At the r2SCAN+rVV10 level, CdCaGe2N4 (Pc) shows an incompressibility of 147 GPa.
At the DFT-r2SCAN level, the (10-11) surface of NiCoTe2 (P-3m1) shows a work function φ of 4.73 eV.